Calculated properties

| formula | case | theory | remark | result |
|---|---|---|---|---|
| Si on Cu's site in amorphous Cu50Ta50 | mean over sites | r²SCAN | not checked against measurements; a learned potential made the glass; only 2 sites gave a value; sites were chosen for an easy hop of the host's atom | binding energy to a neighbouring Cu vacancy (positive if they attract) 0.25 eV; barrier to hop into a neighbouring Cu vacancy 0.94 eV |
| ruthenium in place of an copper atom in amorphous Cu50Zr50 | avg. over sites | r²SCAN | not checked against measurements; a learned potential made the glass; only 1 site gave a value; sites were chosen for an easy hop of the host's atom | binding energy to a neighbouring Cu vacancy (positive if they attract) 0.15 eV |
| aluminum in place of an copper atom in amorphous Cu50Zr50 | avg. over sites | r²SCAN | not checked against measurements; a learned potential made the glass; only 1 site gave a value; sites were chosen for an easy hop of the host's atom | binding energy to a neighbouring Cu vacancy (positive if they attract) 0.03 eV |